Simulation summary

ordered In0.5Al0.5N (100) surface (Pmn2_1), slab thickness = 4.9 Å by HSE06@PBE -> electron affinity 4.2 eV
CaC2-type lutetium dicarbide by LDA -> density of states within about 0.2 eV of the Fermi level 0.232 states/eV per atom, mean Fermi velocity 10.22 10⁵ m/s
ordered Ga0.4Al0.6As, (100) film, thickness ≈ 8 Å, indexed as {110} in the underlying cubic cell by PBEsol -> calculated band gap 1.1 eV
BiSbTe3 (P2_1/m) by PET-MAD-S 1.6+D3(BJ) (machine-learned potential) -> volume 34 Å³/atom
brucite MgH2O2 (P-3m1), sheet, 1 layer by LDA -> ionization energy 4.6 eV
Mo3B2 (P4/mbm), V_Mo^0 (6-fold site), 30-atom supercell by r2SCAN -> mean outward shift of the defect site's first shell of neighbours -0.029 Å, largest shift of a host atom 0.058 Å
ordered Sn0.5Ge0.25Si0.25 (P3m1), V_Ge^0 (next to 3 Si and 1 Sn), 32-atom supercell by PBE -> density of states within about 0.4 eV of the Fermi level 0.215 states/eV per atom
GaAgOS (Pmm2) by PBE+D3(BJ) (remark: doubtful) -> density of states within about 0.4 eV of the Fermi level 0.102 states/eV per atom